{"compound": "Al(CH₃O)(CH₃)₂ + CH₃OH → Al(CH₃O)₂(CH₃) + CH₄ protolysis transition state in the gas phase", "system": "on the singlet potential energy surface", "method": "ωB97X-D3(BJ)", "imaginary frequency ν‡ (absolute value) [cm⁻¹]": 1277, "internuclear distance R(Al–H) of the additional bond between the two reactant fragments [Å]": 1.80, "MBO of the extra Al–H bond between the two reactants": 0.14, "sum of Hirshfeld charges on the atoms of the first reactant [e]": -0.03}